First-principles data

Task: estimate the LDA result for Cd_Ga (site 1 of 4) in trigonal Ga₂InPSb₂ in #156 (1 in 12).
Answer: calculated gap between filled and empty levels 0.000 eV